CsNa2P11 [P21] by HSE06 -> calculated band-gap energy 2.53 eV
Sr4TcO6 [R-3c] by r2SCAN -> V/N 15.0 Å³/atom
Li$_{31}$Zr$_{16}$N$_{31}$ [P3m1], neutral nitrogen monovacancy by r2SCAN -> change in net magnetic moment per vacancy 1 μB
AcCoSi [P213], (110) surface, no spin by r2SCAN -> electron work function 2.54 eV